DFT results

## LiAsSe2 [Cc]
r2SCAN + SOC results
remark: The undoped crystal's own electrons and holes change the coefficient by 10 μV/K or more up to 10¹⁹ per cm³ at 900 K, and the second set's often at heavier doping and lower temperature too. Those values, of which some even have their sign reversed, hang on the gap, and on giving electrons and holes the same relaxation time. r2SCAN usually makes a gap too narrow. HSE06 gives these bands a gap of 1.21 eV
undoped Seebeck coefficient at 600 K: -413 μV K⁻¹
undoped Seebeck coefficient at 900 K: -335 μV K⁻¹

## SnAuAs [C2], conduction-band electrons
r2SCAN + SOC results
remark: The undoped crystal's own electrons and holes change the coefficient by 10 μV/K or more up to 10¹⁹ per cm³ at 300 K, up to 10²⁰ at 600 K and up to 10²⁰ at 900 K, and the second set's often at heavier doping and lower temperature too. Those values hang on the gap, and on giving electrons and holes the same relaxation time. r2SCAN usually makes a gap too narrow. HSE06 gives these bands a gap of 0.14 eV
thermoelectric power at 300 K and a carrier density of 1e+18 cm⁻³: -90 μV K⁻¹
thermoelectric power at 300 K and a carrier density of 1e+19 cm⁻³: -200 μV K⁻¹
thermoelectric power at 300 K and a carrier density of 1e+20 cm⁻³: -123 μV K⁻¹
thermoelectric power at 300 K and a carrier density of 1e+21 cm⁻³: -41 μV K⁻¹